{"formula": "Ca2Pd3AuSi4", "sg": "P-4m2", "case": "neutral Va_Ca, 40-atom cell, chemical potentials of the pure elements", "xc": "vdW-DF3-opt1", "remark": "doubtful: it includes the strain energy of another functional's geometry", "formation energy E_f [eV]": 3.8}
{"formula": "MgAu6", "sg": "P4/mmm", "case": "neutral Mg vacancy, 28-atom cell, Mg-rich", "xc": "HSE06 hybrid DFT", "remark": "doubtful: it includes the strain energy of another functional's geometry", "formation energy E_f [eV]": 2.0}
{"formula": "TiCoAgAl", "sg": "P4mm", "case": "neutral Al-on-Ag antisite, 32-atom cell, from the pure elements", "xc": "mBEEF", "remark": "doubtful: it includes the strain energy of another functional's geometry", "formation energy E_f [eV]": -1.3}
{"formula": "In2Ga3Al2Sb7", "sg": "Imm2", "case": "neutral Al_i, 28-atom cell, chemical potentials of the pure elements", "xc": "MACE-MPA-0+D3(BJ) (machine-learned potential)", "formation energy E_f [eV]": 1.5}